Computed values

Task: estimate the MACE-MPA-0+D3(BJ) (machine-learned potential) result for BiO2ScTe (space group I4mm, No. 107).
Answer: formation energy -1.99 eV per atom

Q: What does PBE give for ScAlO3 (space group R3c)?
A: The formation energy is -3.21 eV per atom.

Task: estimate the r²SCAN result for Al4AsPSb2 (space group Fmm2, No. 42) (remark: doubtful: it includes the strain energy of another functional's geometry).
Answer: formation energy -0.45 eV per atom

Task: estimate the PBE result for CoSi4Ti3 (space group Pm, No. 6) (remark: doubtful: it includes the strain energy of another functional's geometry).
Answer: formation energy -0.55 eV per atom

Task: estimate the MACE-MPA-0 (machine-learned potential) result for Co6MoTi (space group P-6m2, No. 187).
Answer: formation energy -0.14 eV per atom

Q: What does PBEsol give for Mg4O5Zn (space group R-3m, No. 166)?
A: The formation energy is -2.54 eV per atom.

Q: What does rSCAN give for NbO4Ta (space group Cmmm, No. 65) (remark: doubtful: it includes the strain energy of another functional's geometry)?
A: The formation energy is -2.77 eV per atom.

Task: estimate the revPBE result for Al8As4NP3 (space group R3m, No. 160).
Answer: formation energy -0.53 eV per atom